First-principles data

HSE06 hybrid DFT predicts that a neutral titanium interstitial in monoclinic ordered Hf0.25Ti0.75O2 in Cm, No. 8 (36-atom simulation cell) has a largest shift of a host atom of 0.294 Å.

r2SCAN meta-GGA predicts that a neutral missing nickel atom (6-fold site) in trigonal Ni2AgAl3 intermetallic in P3m1, No. 156 (24-atom simulation cell) has a largest shift of a host atom of 0.046 Å.

r2SCAN meta-GGA predicts that a neutral zinc interstitial in monoclinic ordered Cd0.5Zn0.5Se in C2, No. 5 (36-atom simulation cell) has a largest shift of a host atom of 0.188 Å.

r2SCAN meta-GGA predicts that a neutral helium interstitial in cubic sodium lutetium ruthenium hydride NaLuRuH6 in F-43m, No. 216 (36-atom simulation cell) has a largest shift of a host atom of 0.033 Å.

r2SCAN meta-GGA gives a neutral magnesium interstitial in cubic barium magnesium germanide BaMgGe in P213, No. 198 (24-atom simulation cell) a largest shift of a host atom of 1.035 Å.

r2SCAN meta-GGA predicts that a neutral lithium interstitial in orthorhombic In8PAs6Sb in Fmm2, No. 42 (32-atom simulation cell) has a largest shift of a host atom of 0.098 Å.

r2SCAN meta-GGA gives a neutral F interstitial in SnSi7 in P21/m (32-atom cell) a largest shift of a host atom of 0.304 Å.

r2SCAN meta-GGA predicts that a neutral tellurium interstitial in triclinic cadmium mercury zinc telluride CdHgZn3Te5 in P1, No. 1 (30-atom simulation cell) has a largest shift of a host atom of 1.420 Å.